Calculated properties

1. a single Co adatom at a B step (with a triangular microfacet) of Cu(111): RPBE energy at the step's foot relative to the terrace -0.632 eV
2. a single Cu adatom at a close-packed step of fcc Co(100): r2SCAN+rVV10 energy at the step's foot relative to the terrace -0.666 eV
3. single Al adatom at a type-A step edge (square microfacet) of Pt(111): RPBE energy at the step's foot relative to the terrace -1.090 eV
4. single Mo adatom at a type-A step edge (square microfacet) of Ir(111): RPBE energy at the step's foot relative to the terrace -1.310 eV
5. single Ru adatom at a square-microfaceted A step of Ru(0001) whose edge has Ta in every third site: DFT-PBEsol (remark: the added element's arrangement is assumed) energy at the step's foot relative to the terrace -1.304 eV
6. Sb/Mo(110), single adatom at a close-packed step: RPBE energy at the step's foot relative to the terrace -0.372 eV